Q: What does HSE06 on r2SCAN geometries give for a Ga atom (bonded to 4 O at 1.80 to 1.90 Å) in amorphous phase of In-Ga-Zn-O with 2:3:1 cation stoichiometry (quenched, defect-free, sample ID 6) (remark: such values missed their lab check; a learned potential made the glass)?
A: The ⁷¹Ga C_Q is 28.5 MHz.